DFT results

N on Cl's site in free-standing monolayer ZrNCl (β); rev-vdW-DF2 (remark: not checked against measurements); formation energy when neutral (from N2 gas and Cl2 gas): 4.55 eV
Ag on W's site in free-standing monolayer 2H-WSe2; rev-vdW-DF2 (remark: a lower bound, as the guest's own compounds aren't counted; not checked against measurements); formation energy when neutral (W-rich, with Ag from fcc Ag): 5.26 eV; formation energy when neutral (Se-rich, with Ag from fcc Ag): 3.78 eV